DFT results

Cu(111)/wz-AlN(0001)/Cu(111) heterostructure under short-circuit conditions, 8-cation-plane slab, fcc Cu epitaxially strained to the slab, atomically abrupt contacts, no domain walls by RPBE on r²SCAN+rVV10 geometries (remark: the same calculation in r2SCAN+rVV10 missed its lab check; includes any change in the interface's bonding) -> change in electron barrier height on polarisation reversal (pointing away from the electrode minus towards it) 0.36 eV